Computed values

crystal & case & functional & remark & classical turning point at 1000 eV [Å] & classical turning point at 3000 eV [Å] \\
\hline
pair of neutral Kr and Ag atoms in vacuum & head-on approach along the lowest potential curve found, at the stated c.m. energy & scalar-relativistic Hartree-Fock & not checked against measurements & 0.665 & 0.471 \\